Simulation summary

Formula & System & Theory & Remark & Equilibrium surface coverage at 200 °C under 10 Pa of N2 [per nm²] & Equilibrium surface coverage at 300 °C under 10 Pa of N2 [per nm²] & Equilibrium surface coverage at 400 °C under 10 Pa of N2 [per nm²] \\
\hline
atomic nitrogen overlayer on the cobalt (0001) surface & lateral cell area: 0.85 nm² & harmonic free energies on optB88-vdW//rev-vdW-DF2 & not checked against measurements; rough, and ignores reactions & 0.0 & 0.0 & 0.0 \\